{"compound": "CuPt3Mn", "space_group": "Cmcm, no. 63", "system": "(001) facet, 5.8 Å thick film", "method": "r2SCAN+rVV10", "remark": "not the ground state; doubtful: it includes the strain energy of another functional's geometry", "surface energy [J/m²]": 2.40}